Si(111), with one OH on each top Si atom, reaction O-H* + AlMe3 → O-AlMe2* + CH4 (first ligand exchange), 1.15 nm² supercell by r2SCAN+rVV10 (remark: not checked against measurements) → adsorption energy E_ads of the reactant (negative = exothermic) -1.20 eV, reaction energy from separated reactants to separated products -2.44 eV, reaction energy from separated reactants to separated products at the most favorable site found -2.51 eV, reaction energy ΔEr before product desorption, referenced to the separated reactants -2.21 eV
oxygen vacancy in amorphous In–La–O (In:La = 5:1), averaged over sites by HISS + transition-state theory with r2SCAN prefactors (remark: a learned potential made the glass; not checked against measurements; leaves out hops that are too fast for the theory, which lowers the mean) → order of magnitude (log10) of the per-second rate of the vacancy's lowest-barrier move at 100 °C, charge state +2 7.3, order of magnitude (log10) of the per-second rate of the vacancy's lowest-barrier move at 250 °C, charge state +2 8.9